Computed values

V_GaH_2 complex near the Al2O3/GaN(0001) interface, distance from interface 1 0.8 Å, within GaN, (0001) Ga-face in contact with Al2O3
functional: HSE06 hybrid DFT
remark: one site in one model
net spin moment (charge state +4): 1 μB
largest Hirshfeld spin of one atom, on N (charge state +4): 0.50 μB

Si DB (back bonds: 2 Si, 1 O) + Br near the HfO2/Si(001) interface, d = 0.5 Å into Si, interface 1: upper Si(001)/HfO2
functional: HSE06 hybrid DFT
remark: one site in one model; the passivant also bonds to other atoms
net spin moment (charge state 0): 0.00 μB
length of the Br atom's shortest bond, to Si (charge state 0): 2.259 Å
intrinsic atomic orbital (IAO) charge of the Br atom (charge state 0): -0.17 e

defect complex of an oxygen vacancy and an added nitrogen atom near the a-Al2O3/a-InGaZn4O7 heterointerface, within non-crystalline InGaZn4O7, 1.0 Å from interface no. 1
functional: HSE06 hybrid DFT
remark: one site in one model
net spin moment (charge state +5): 0.00 μB
length of the N atom's shortest bond, to O (charge state +5): 1.207 Å
intrinsic atomic orbital (IAO) charge of the N atom (charge state +5): 0.38 e

interstitial H near the interface of Si3N4 on Si(111), 2.4 Å into the Si from interface 2, bonded to 1 Si at charge +1, bonded to 1 Si at charge -1
functional: HSE06 hybrid DFT
remark: one site in one model
net spin moment (charge state 0): 1 μB
length of the H atom's shortest bond, to Si (charge state 0): 1.649 Å
intrinsic atomic orbital (IAO) charge of the H atom (charge state 0): -0.09 e
largest Hirshfeld spin of one atom, on Si (charge state 0): 0.29 μB

Si on Hf's site near the interface of orthorhombic Hf0.5Zr0.5O2(100) on amorphous SiO2, 6.3 Å into the orthorhombic Hf0.5Zr0.5O2 from interface 1, at a site bonded to 7 O
functional: HSE06 hybrid DFT
remark: one site in one model
net spin moment (charge state +2): 0.00 μB
length of the Si atom's shortest bond, to O (charge state +2): 1.617 Å
intrinsic atomic orbital (IAO) charge of the Si atom (charge state +2): 1.71 e

O vacancy near the amorphous ZrO2/amorphous SiO2 interface, at a depth of 1.3 Å in amorphous ZrO2 from interface 2, 3-fold coordinated by Zr
functional: HSE06 hybrid DFT
remark: one site in one model; the defect moves or rebonds away from this site
net spin moment (charge state +2): 0.00 μB
shortest distance across the vacancy, Zr-Zr (charge state +2): 3.16 Å

adatom of H on free-standing monolayer ZrNCl (β)
functional: HSE06 hybrid DFT
remark: the same atoms are lower as another defect; such sites, shapes and spins missed their lab check
net spin moment (charge +1): 0.0 μB
distance from the H atom to its nearest neighbour, Cl (charge +1): 1.30 Å
height of the H atom above the sheet's outer atomic plane (charge +1): 0.97 Å
Bader charge of the H atom (charge +1): 0.36 e
net spin moment (charge 0): 1 μB
distance from the H atom to its nearest Zr (charge 0): 5.70 Å

one N atom on a free-standing h-BN sheet, one layer thick, with a 21.8° tilt boundary of pentagonal and heptagonal rings containing B–B bonds, deposited from below, landing site, relaxed defect's faces inequivalent (one called upper)
functional: RPBE-D3(0) on r2SCAN+rVV10 geometries
net spin moment: 1 μB